At the GGA-PBEsol level, CsKAuP (space group Ama2, no. 40) shows a lowest zone-centre optic mode frequency (negative when imaginary) of 39.64 cm⁻¹.

According to DD-RSH-CAM, KNa$_{2}$PO$_{3}$S (space group Cm, no. 8) ((001) biaxial strain, ε = -0.5%) has a calculated direct gap E$_{g}$,dir of 7.744 eV.

At the HSE06 level, Cu$_{2}$CoCrO$_{4}$ (space group C2/m, no. 12) ((001) biaxial strain, ε = +1.2%) shows a largest single-site spin moment (m$_{max}$) of 2.839 μB.

At the r²SCAN level, Ti6HfTa2In3 (space group Cmmm) shows a ΔE$_{f}$ of -0.15 eV atom⁻¹.

According to HSE06, NiCuTe (space group F-43m, no. 216) (at p = 15 GPa) has a V/N of 14.8 A^3/atom.

According to r²SCAN, L12 Ni$_{3}$Ge (space group Pm-3m, no. 221) ((111) biaxial strain, ε = -4.5%) has a lowest zone-centre optic mode frequency (negative when imaginary) of 154.9 cm⁻¹.

According to GGA-PBEsol, TaWMo4 (space group P-3m1) has a lowest zone-centre optic mode frequency (negative when imaginary) of 152.7 cm⁻¹, a ρ$_{ab}$ (phonon-limited, 300 K) of 4.724 uOhm cm, a c-axis electron-phonon resistivity at 300 K of 4.405 uOhm cm, a λ$_{ep}$ of 0.272 and an electronic mean free path at T = 300 K of 17.64 nm.

According to DD-r2SCANH, disilicon dinitride oxide (Si$_{2}$N$_{2}$O) (space group Cc, no. 9) has a calculated bandgap energy of 8.15 eV.

At the PET-MAD-S 1.6+D3(BJ) (machine-learned potential) level, CsRb$_{2}$Ir$_{3}$S$_{6}$ (space group Cm, no. 8) shows a V/N of 21.3 A^3/atom.

When WSe2 (P63/mmc) is measured, the formation enthalpy is -185.5 kJ/mol (powder, 298.15 K, fluorine combustion calorimetry). At the optB88-vdW level, tungsten diselenide (WSe$_{2}$) (space group P6$_{3}$mc, no. 186) shows a ΔE$_{f}$ of -0.54 eV atom⁻¹.

At the BEEF-vdW level, AgI$_{3}$ (space group R-3m, no. 166) shows a ΔE$_{f}$ of -0.34 eV atom⁻¹.

According to HSE06, Hf$_{3}$Se (space group Cmcm, no. 63) has a ΔE$_{f}$ of -0.64 eV atom⁻¹.